First-principles data

Calculations on monoclinic Fe2Ni5Ir2 (space group C2/m) with r²SCAN yield a 3d orbital population per Fe atom (occupied states) of 6.6, a mean energy of the filled iron 3d states measured from the Fermi level of -3.47 eV, a 3d orbital population per Ni atom (occupied states) of 8.8, a mean energy of the filled nickel 3d states measured from the Fermi level of -2.32 eV, a 5d orbital population per Ir atom (occupied states) of 8.0 and a mean energy of the filled iridium 5d states measured from the Fermi level of -3.65 eV.
With r²SCAN+rVV10, we obtain for monoclinic K3Np2PuTe6 (space group C2/m) a 5f orbital population per Pu atom (occupied states) of 5.4, a plutonium 5f band centre (filled states only, valence band top at zero) of -0.80 eV, a 5s orbital population per Te atom (occupied states) of 1.7, a tellurium 5s band centre (filled states only, valence band top at zero) of -10.54 eV, a 5p orbital population per Te atom (occupied states) of 4.7 and a tellurium 5p band centre (filled states only, valence band top at zero) of -2.15 eV.
Calculations on cubic Ba2CdAmO6 (space group Fm-3m) with r²SCAN yield a 5f orbital population per Am atom (occupied states) of 5.8, an americium 5f band centre (filled states only, valence band top at zero) of -1.77 eV, a 2p orbital population per O atom (occupied states) of 4.9 and an oxygen 2p band centre (filled states only, valence band top at zero) of -2.37 eV.
Calculations on LaFe12 (space group I4/mmm) with r²SCAN yield a 5d orbital population per La atom (occupied states) of 2.7, a mean energy of the filled lanthanum 5d states measured from the Fermi level of -2.30 eV, a 4f orbital population per La atom (occupied states) of 0.2, a mean energy of the filled lanthanum 4f states measured from the Fermi level of -1.42 eV, a 3d orbital population per Fe atom (occupied states) of 6.7 and a mean energy of the filled iron 3d states measured from the Fermi level of -2.34 eV.
Calculations on tetragonal La2Au4SnGe3 (space group P-4m2) with r²SCAN yield a 5d orbital population per La atom (occupied states) of 2.1, a mean energy of the filled lanthanum 5d states measured from the Fermi level of -2.68 eV, a 4f orbital population per La atom (occupied states) of 0.2, a mean energy of the filled lanthanum 4f states measured from the Fermi level of -1.90 eV, a 5d orbital population per Au atom (occupied states) of 9.6 and a mean energy of the filled gold 5d states measured from the Fermi level of -5.29 eV.
With r²SCAN, we obtain for GdFe4B (space group P6/mmm) a 2p orbital population per B atom (occupied states) of 2.7 and a mean energy of the filled boron 2p states measured from the Fermi level of -3.82 eV.
Calculations on Pd3GaSn (space group P21/m) with r²SCAN yield a 4d orbital population per Pd atom (occupied states) of 9.3, a mean energy of the filled palladium 4d states measured from the Fermi level of -3.15 eV, a 4s orbital population per Ga atom (occupied states) of 1.1, a mean energy of the filled gallium 4s states measured from the Fermi level of -7.15 eV, a 4p orbital population per Ga atom (occupied states) of 2.1 and a mean energy of the filled gallium 4p states measured from the Fermi level of -3.75 eV.
Calculations on monoclinic La4Ag2N (space group P2_1/m) with r²SCAN yield a 5d orbital population per La atom (occupied states) of 2.0, a mean energy of the filled lanthanum 5d states measured from the Fermi level of -1.69 eV, a 4f orbital population per La atom (occupied states) of 0.1, a mean energy of the filled lanthanum 4f states measured from the Fermi level of -2.08 eV, a 4d orbital population per Ag atom (occupied states) of 9.7 and a mean energy of the filled silver 4d states measured from the Fermi level of -5.17 eV.
Calculations on K3YPu2Te6 (space group C2/m) with r²SCAN+rVV10 yield a 3p orbital population per K atom (occupied states) of 6.0, a potassium 3p band centre (filled states only, valence band top at zero) of -13.88 eV, a 4d orbital population per Y atom (occupied states) of 1.8, a 6d orbital population per Pu atom (occupied states) of 2.1, a 5f orbital population per Pu atom (occupied states) of 5.3 and a plutonium 5f band centre (filled states only, valence band top at zero) of -0.60 eV.
Calculations on CaPtSi (space group P213) with r²SCAN yield a 5d orbital population per Pt atom (occupied states) of 9.1, a mean energy of the filled platinum 5d states measured from the Fermi level of -4.08 eV, a 3p orbital population per Si atom (occupied states) of 3.3 and a mean energy of the filled silicon 3p states measured from the Fermi level of -3.29 eV.
With r²SCAN, we obtain for monoclinic Ba3Ir2Si4 (space group C2/m) a 5p orbital population per Ba atom (occupied states) of 6.0, a mean energy of the filled barium 5p states measured from the Fermi level of -13.76 eV, a 5d orbital population per Ir atom (occupied states) of 8.2, a mean energy of the filled iridium 5d states measured from the Fermi level of -3.10 eV, a 3p orbital population per Si atom (occupied states) of 3.2 and a mean energy of the filled silicon 3p states measured from the Fermi level of -3.11 eV.
Calculations on TiTa2B6 (space group P6/mmm) with r²SCAN yield a 3d orbital population per Ti atom (occupied states) of 2.9, a mean energy of the filled titanium 3d states measured from the Fermi level of -3.68 eV, a 5d orbital population per Ta atom (occupied states) of 3.9, a mean energy of the filled tantalum 5d states measured from the Fermi level of -5.01 eV, a 2p orbital population per B atom (occupied states) of 2.5 and a mean energy of the filled boron 2p states measured from the Fermi level of -6.47 eV.
Calculations on tetragonal NdMnAsO (space group P4/nmm) with r²SCAN yield a 5d orbital population per Nd atom (occupied states) of 1.4, a neodymium 5d band centre (filled states only, valence band top at zero) of -4.08 eV, a 3d orbital population per Mn atom (occupied states) of 5.5, a manganese 3d band centre (filled states only, valence band top at zero) of -2.98 eV, a 4s orbital population per As atom (occupied states) of 1.7 and an arsenic 4s band centre (filled states only, valence band top at zero) of -10.90 eV.
Calculations on monoclinic BiMgGa2O6 (space group C2/c) with r²SCAN yield a 4p orbital population per Ga atom (occupied states) of 0.8, a gallium 4p band centre (filled states only, valence band top at zero) of -4.14 eV, a 2p orbital population per O atom (occupied states) of 5.0 and an oxygen 2p band centre (filled states only, valence band top at zero) of -3.16 eV.
With r²SCAN, we obtain for orthorhombic TmAgSe2 (space group P2_12_12_1) a 4d orbital population per Ag atom (occupied states) of 9.8, a silver 4d band centre (filled states only, valence band top at zero) of -3.60 eV, a 5d orbital population per Tm atom (occupied states) of 1.8, a 4p orbital population per Se atom (occupied states) of 4.8 and a selenium 4p band centre (filled states only, valence band top at zero) of -2.78 eV.
With r²SCAN+U, we obtain for monoclinic CsCe(CO3)2 (space group C2/c) a 5p orbital population per Cs atom (occupied states) of 6.0, a cesium 5p band centre (filled states only, valence band top at zero) of -8.17 eV, a 5d orbital population per Ce atom (occupied states) of 1.1, a cerium 5d band centre (filled states only, valence band top at zero) of -5.88 eV, a 4f orbital population per Ce atom (occupied states) of 1.2 and a cerium 4f band centre (filled states only, valence band top at zero) of -0.22 eV.
With r²SCAN, we obtain for tetragonal SrIrAl5 (space group P4/mmm) a 5d orbital population per Ir atom (occupied states) of 8.2, a mean energy of the filled iridium 5d states measured from the Fermi level of -3.45 eV, a 3p orbital population per Al atom (occupied states) of 2.2 and a mean energy of the filled aluminum 3p states measured from the Fermi level of -2.96 eV.
With r²SCAN, we obtain for MgRhGa2 (space group P21/c) a 4d orbital population per Rh atom (occupied states) of 8.5, a mean energy of the filled rhodium 4d states measured from the Fermi level of -3.01 eV, a 4s orbital population per Ga atom (occupied states) of 1.2, a mean energy of the filled gallium 4s states measured from the Fermi level of -6.98 eV, a 4p orbital population per Ga atom (occupied states) of 2.4 and a mean energy of the filled gallium 4p states measured from the Fermi level of -3.72 eV.
With r²SCAN, we obtain for cubic Pd2PtSn (space group F-43m) a 4d orbital population per Pd atom (occupied states) of 9.4, a mean energy of the filled palladium 4d states measured from the Fermi level of -2.77 eV, a 5d orbital population per Pt atom (occupied states) of 9.1, a mean energy of the filled platinum 5d states measured from the Fermi level of -3.31 eV, a 5s orbital population per Sn atom (occupied states) of 1.3 and a mean energy of the filled tin 5s states measured from the Fermi level of -8.40 eV.
Calculations on Ba3CeTh2N6 (space group C2/m) with r²SCAN yield a 5p orbital population per Ba atom (occupied states) of 5.9, a barium 5p band centre (filled states only, valence band top at zero) of -12.83 eV, a 5d orbital population per Ce atom (occupied states) of 1.8, a cerium 5d band centre (filled states only, valence band top at zero) of -1.91 eV, a 4f orbital population per Ce atom (occupied states) of 0.9 and a cerium 4f band centre (filled states only, valence band top at zero) of -0.94 eV.
With r²SCAN, we obtain for Zr3Se (space group Pnma) a 4d orbital population per Zr atom (occupied states) of 3.2, a mean energy of the filled zirconium 4d states measured from the Fermi level of -1.68 eV, a 4p orbital population per Se atom (occupied states) of 4.3 and a mean energy of the filled selenium 4p states measured from the Fermi level of -5.74 eV.
With r²SCAN, we obtain for hexagonal YHPo (space group P-6m2) a 4d orbital population per Y atom (occupied states) of 2.0, an yttrium 4d band centre (filled states only, valence band top at zero) of -2.50 eV, a 1s orbital population per H atom (occupied states) of 1.2, a hydrogen 1s band centre (filled states only, valence band top at zero) of -3.53 eV, a 6p orbital population per Po atom (occupied states) of 4.4 and a polonium 6p band centre (filled states only, valence band top at zero) of -2.23 eV.
With r²SCAN, we obtain for cubic Al (aluminum) (space group P4_132) a 3p orbital population per Al atom (occupied states) of 2.0 and a mean energy of the filled aluminum 3p states measured from the Fermi level of -4.50 eV.
With r²SCAN, we obtain for monoclinic CsZn4(BO3)3 (space group P2/c) a 2p orbital population per O atom (occupied states) of 5.2 and an oxygen 2p band centre (filled states only, valence band top at zero) of -3.32 eV.
With r²SCAN+rVV10, we obtain for triclinic C24H28Cl4N4O4Pt (space group P-1) a 2p orbital population per N atom (occupied states) of 3.6, a nitrogen 2p band centre (filled states only, valence band top at zero) of -4.80 eV, a 1s orbital population per H atom (occupied states) of 0.7, a hydrogen 1s band centre (filled states only, valence band top at zero) of -4.91 eV, a 5d orbital population per Pt atom (occupied states) of 7.9 and a platinum 5d band centre (filled states only, valence band top at zero) of -3.51 eV.
With r²SCAN+rVV10, we obtain for Fr2Rb3H5 (space group C2/m) a 4p orbital population per Rb atom (occupied states) of 6.0, a rubidium 4p band centre (filled states only, valence band top at zero) of -10.71 eV, a 1s orbital population per H atom (occupied states) of 1.6 and a hydrogen 1s band centre (filled states only, valence band top at zero) of -0.56 eV.
Calculations on Zr6RhTe2 (space group P-62m) with r²SCAN yield a 5p orbital population per Te atom (occupied states) of 4.2 and a mean energy of the filled tellurium 5p states measured from the Fermi level of -5.13 eV.
With r²SCAN+rVV10, we obtain for monoclinic CsHS3 (space group P2_1) a 5p orbital population per Cs atom (occupied states) of 6.0, a cesium 5p band centre (filled states only, valence band top at zero) of -8.04 eV, a 1s orbital population per H atom (occupied states) of 0.6, a hydrogen 1s band centre (filled states only, valence band top at zero) of -6.32 eV, a 3p orbital population per S atom (occupied states) of 4.4 and a sulfur 3p band centre (filled states only, valence band top at zero) of -3.29 eV.
With r²SCAN, we obtain for orthorhombic Ti2Co2Ga (space group Immm) a 3d orbital population per Ti atom (occupied states) of 2.9, a mean energy of the filled titanium 3d states measured from the Fermi level of -2.08 eV, a 3d orbital population per Co atom (occupied states) of 7.9, a mean energy of the filled cobalt 3d states measured from the Fermi level of -1.98 eV, a 4s orbital population per Ga atom (occupied states) of 1.2 and a mean energy of the filled gallium 4s states measured from the Fermi level of -7.49 eV.
Calculations on trigonal Ba2Mg12Ga7 (space group P-3) with r²SCAN yield a 5p orbital population per Ba atom (occupied states) of 6.0, a mean energy of the filled barium 5p states measured from the Fermi level of -13.62 eV, a 4s orbital population per Ga atom (occupied states) of 1.7, a mean energy of the filled gallium 4s states measured from the Fermi level of -6.14 eV, a 4p orbital population per Ga atom (occupied states) of 3.6 and a mean energy of the filled gallium 4p states measured from the Fermi level of -1.82 eV.
Calculations on trigonal Mg6Ir2Pt (space group P-3m1) with r²SCAN yield a 5d orbital population per Ir atom (occupied states) of 8.7, a mean energy of the filled iridium 5d states measured from the Fermi level of -2.20 eV, a 5d orbital population per Pt atom (occupied states) of 9.5 and a mean energy of the filled platinum 5d states measured from the Fermi level of -3.44 eV.
With r²SCAN, we obtain for orthorhombic ordered Mg1.5Zn0.5Pt (space group Cmmm) a 5d orbital population per Pt atom (occupied states) of 9.5, a mean energy of the filled platinum 5d states measured from the Fermi level of -3.30 eV, a 3d orbital population per Zn atom (occupied states) of 10 and a mean energy of the filled zinc 3d states measured from the Fermi level of -7.67 eV.